Calculated properties

1. Cs2Pd3Se4 (Fmmm, orthorhombic): r²SCANh net magnetic moment μ 0.00 Bohr magnetons per atom
2. La2BC (P21/m, monoclinic): r2SCAN meta-GGA (remark: the magnetic order is undecided) net magnetic moment μ 0.06 Bohr magnetons per atom
3. CeFe2P2 (I4/mmm, tetragonal): DFT (PBEsol) net magnetic moment μ 0.00 Bohr magnetons per atom
4. RbPb12MoS14 (R-3, rhombohedral): r²SCAN+rVV10 (remark: the magnetic order is undecided) net magnetic moment μ 0.11 Bohr magnetons per atom
5. In3AlO6 (R-3): r2SCAN meta-GGA net magnetic moment μ 0.00 Bohr magnetons per atom
6. BaW32Al4Ge4B32 (Cmmm, orthorhombic): r2SCAN meta-GGA net magnetic moment μ 0.00 Bohr magnetons per atom
7. CuCo2PtTe6 (P-31m): r2SCAN meta-GGA net magnetic moment μ 0.00 Bohr magnetons per atom
8. Zr2Mo2C3As (P63/mmc): DFT (PBEsol) net magnetic moment μ 0.00 Bohr magnetons per atom
9. Si9O4N6 (Cm, monoclinic): r2SCAN meta-GGA net magnetic moment μ 0.00 Bohr magnetons per atom
10. Ti5O4 (I4/m, tetragonal): r2SCAN meta-GGA net magnetic moment μ 0.00 Bohr magnetons per atom
11. NaV2O5 (P21/m, monoclinic): DFT (PBEsol) net magnetic moment μ 0.00 Bohr magnetons per atom
12. Sr2BiI (Fd-3m, cubic): r²SCAN+rVV10 net magnetic moment μ 0.00 Bohr magnetons per atom
13. LaPd3Si (P4mm, tetragonal): DFT (PBEsol) net magnetic moment μ 0.00 Bohr magnetons per atom
14. CdBeO2 (Pna21, orthorhombic): HSE06 hybrid DFT net magnetic moment μ 0.00 Bohr magnetons per atom
15. Ba3O2(O2) (I4/mmm, tetragonal): r2SCAN meta-GGA net magnetic moment μ 0.00 Bohr magnetons per atom
16. Hg3ZnTe4 (I-42m): r²SCAN+rVV10 net magnetic moment μ 0.00 Bohr magnetons per atom
17. KNbSe2 (Cm, monoclinic): r²SCAN+rVV10 net magnetic moment μ 0.00 Bohr magnetons per atom
18. SrNi2V2O8 (R-3, rhombohedral): r²SCAN+U net magnetic moment μ 0.00 Bohr magnetons per atom
19. Ag2ZnF4 (Pbam): DFT (PBEsol) net magnetic moment μ 0.00 Bohr magnetons per atom
20. Pb3Bi2S6 (R-3m, rhombohedral): r²SCAN+rVV10 net magnetic moment μ 0.00 Bohr magnetons per atom
21. TlInTeO6 (P321, trigonal): HSE06 hybrid DFT net magnetic moment μ 0.00 Bohr magnetons per atom
22. Nb8FeSi3 (P422, tetragonal): r2SCAN meta-GGA net magnetic moment μ 0.00 Bohr magnetons per atom
23. K3InO3 (C2/m): r2SCAN meta-GGA net magnetic moment μ 0.00 Bohr magnetons per atom
24. InAlP2 (Pna21, orthorhombic): r²SCAN+rVV10 net magnetic moment μ 0.00 Bohr magnetons per atom
25. Cu2ZnAl3PS5 (P-4, tetragonal): r2SCAN meta-GGA net magnetic moment μ 0.00 Bohr magnetons per atom
26. Ba3Ir (P63/mcm, hexagonal): r²SCAN+D3 (remark: the magnetic order is undecided) net magnetic moment μ 0.07 Bohr magnetons per atom
27. HfNI (R-3m, rhombohedral): r2SCAN meta-GGA net magnetic moment μ 0.00 Bohr magnetons per atom
28. LiCuAl (P-3m1, trigonal): r2SCAN meta-GGA net magnetic moment μ 0.00 Bohr magnetons per atom
29. Ba3SiO (Pnma): r2SCAN meta-GGA net magnetic moment μ 0.00 Bohr magnetons per atom
30. Ti3Si5O16 (P1, triclinic): r²SCANh net magnetic moment μ 0.00 Bohr magnetons per atom
31. delta-LiV2O5: r2SCAN meta-GGA net magnetic moment μ 0.00 Bohr magnetons per atom
32. BaRuGeO (P4/nmm): r²SCAN+rVV10 net magnetic moment μ 0.00 Bohr magnetons per atom